Computed values

crystal; space group; method; result
ScAg3Au; Cm; r²SCAN; formation energy -0.33 eV/atom
C2H12Cl4N4O2OsS2; P-4; r²SCAN+rVV10; V/N 11.9 Å³/atom
AgRhCl4; C2/m; r²SCAN+rVV10; "Ag-site Vzz 8.16 ×10²¹ V/m²; asymmetry parameter of the electric field gradient at Ag 0.54; Rh-site Vzz -8.33 ×10²¹ V/m²; asymmetry parameter of the electric field gradient at Rh 0.02"
Co3FeMn4; #71; r²SCAN; highest spin moment in any atom-centred sphere 3.27 μ_B
TiBa2O4; #139; HSE06; calculated band-gap energy 3.29 eV
In3Ir2ZrY2; #38; r²SCAN; DOS at EF with SOC 0.54 per eV per atom
LaRuGeO; P4/nmm; r²SCAN+rVV10; average interband ε₂ between 800 and 2500 nm 11
Sn3Ca5Sr2N2; #65; r²SCAN; "perceptual lightness L* 69; CIE a* 2; yellowness (b*) -2; colour coordinate C* (CIELAB) 3"